C18H14N2O2Te2 (P2_1/c) / r²SCAN+D3(BJ) / volume 10.6 Å³/atom
Pb2SiTeSe3 (P2_1/m), same cell size and shape as Ba2SiTeSe3 / HSE / calculated smallest direct gap 1.608 eV